Simulation summary

monoclinic SnWNbS6 [Cm], 2D sheet, 1-layer slab | rVV10 | cleavage energy Ecl: 0.43 J/m²